Calculations on LaNiC2 (Amm2) with vdW-DF-cx yield a formation energy from the elements of -0.33 eV/atom.